Calculations on gaseous GaCl2(OiPr) (name: dichloro(isopropoxo)gallium) with ωB97X-D3(BJ) yield a shortest central atom–ligand distance d(Ga–Cl) of 2.109 Å, a longest centre–ligand distance r_max(Ga–Cl) of 2.121 Å, a distance between Ga and O of 1.758 Å, a chlorine–gallium–chlorine angle of 120 °, a narrowest Cl–Ga–O angle of 120 ° and a maximum Cl–Ga–O valence angle of 121 °.